Simulation summary

Formula; Case; Theory; Remark; Result
a 4-layer stack of H-MoTe2 in AbA BcB CbC BaB stacking; sites lettered from the bottom, anions in capitals; rev-vdW-DF2 with spin-orbit coupling; not checked against measurements; "share of the conduction band minimum on layer 1 from the bottom 20 %; share of the conduction band minimum on layer 2 from the bottom 38 %; share of the conduction band minimum on layer 3 from the bottom 34 %; share of the conduction band minimum on layer 4 from the bottom 9 %"
amorphous In-Ga-O with In:Ga = 1:1; "O atom (bonded to 3 Ga; 2.55 Å from the defect) at interstitial H (charge -1; as H on metal; nearest metals Ga at 1.6 Å, Ga at 2.0 Å, Ga at 2.8 Å, In at 3.2 Å and In at 3.2 Å)"; r²SCAN; "not checked against measurements; a learned potential made the glass; usually not the lowest form at this charge; without the cell's charged background, about 0.2 eV higher per unit of positive charge; with the core hole its sign may differ"; "initial-state O 1s binding-energy shift (relative to its element's mean in the defect-free film) -0.07 eV; initial-state O 1s binding-energy shift (relative to the same atom without the defect) -0.43 eV"
w-Zn0.67Mg0.33O with 2.08% Ce and 2.08% compensating vacancies on the cation sublattice; fully relaxed, single Zn30Mg16CeO48 SQS, single domain; HSE; not checked against measurements; "elastic constant C11 193 GPa; elastic constant C12 104 GPa; elastic constant C13 91 GPa; elastic constant C33 190 GPa; elastic constant C44 43 GPa"
monoclinic HfO2; (In_Hf + v_O) complex, charge 0, spin 1/2, on the O site with 3 Hf at a mean 2.08 Å, about C1 symmetry, nucleus: Hf with 6 O at 1.99 to 2.22 Å, 3.26 Å from the atom with the most spin; DD-PBE0 on HSE06 geometries; "this charge is never the stable one; the isotropic part lacks core polarization"; "isotropic ¹⁷⁷Hf hyperfine coupling a 56.7 MHz; axial ¹⁷⁷Hf hyperfine coupling b (A∥ = a + 2b) 5.41 MHz"